formula	space group	theory	bulk modulus K [GPa]
MgZr4N5	Immm	r2SCAN meta-GGA	240
TlRhSe2	R-3m	r2SCAN meta-GGA	60